With RPBE, we obtain for orthorhombic CsCu2I3 [Cmcm] a formation energy from the elements of -0.6 eV/atom.